Simulation summary

gaseous ScCl2(NMe2), name: dichloro(dimethylamido)scandium by ωB97M-V without VV10//ωB97X-D3(BJ) (remark: not checked against measurements) => mean static electronic polarizability volume α′ 14.5 Å^3
gaseous MgCp(iPr), name: (cyclopentadienyl)(isopropyl)magnesium by ωB97M-V without VV10//ωB97X-D3(BJ) (remark: not checked against measurements) => mean static electronic polarizability volume α′ 17.3 Å^3
gaseous Sc(OH)(OiPr)2, name: hydroxodiisopropoxoscandium by ωB97M-V without VV10//ωB97X-D3(BJ) (remark: not checked against measurements) => mean static electronic polarizability volume α′ 18.4 Å^3
gaseous Pd(OH)(Me-amd), name: (N,N'-dimethylacetamidinato)(hydroxo)palladium by ωB97M-V without VV10//ωB97X-D3(BJ) (remark: not checked against measurements) => mean static electronic polarizability volume α′ 15.9 Å^3